Simulation summary

* Lu2TaNbO8 (P2): r2SCAN hole mass (harmonic mean over directions) 2.135 m_e
* KPt2S3 (No. 166): PBE computed smallest direct gap 1.237 eV
* Pb3Ti2S7 (No. 139), cell parameters taken from Pb3Zr2S7: PBEsol mean distance to the nearest neighbour 2.589 Å, mean distance from the Ti site to its 6 nearest neighbours 2.446 Å
* Ta3Al5 (P4/mmm): PET-OMAD-S (machine-learned potential) formation energy -0.2 eV/atom
* Al3PAs2 (No. 156): PBE (remark: without LO-TO splitting) highest zone-center phonon frequency 418 cm-1
* NaTaN2 (No. 166), (0001) biaxial strain, ε = +1.5%: PBEsol lattice constant a 3.158 Å, lattice constant c 16.82 Å, density 7.953 g/cm³, mean distance to the nearest neighbour 2.215 Å, shortest distance from Ta to its first shell of neighbours 2.116 Å, longest distance from Ta to its first shell of neighbours 2.116 Å; vs measured: unstrained NaTaN2 (R-3m): a = 3.139, c = 16.925 Å
* rock-salt LiCl (Fm-3m): GW (G0W0 from PBEsol) computed smallest direct gap 9.003 eV; vs measured: band gap = 9.4 eV (rock salt, mostly low-temperature values)
* Li13Sn5 (P-3m1), at 3 GPa: WC computed band gap 0.0 eV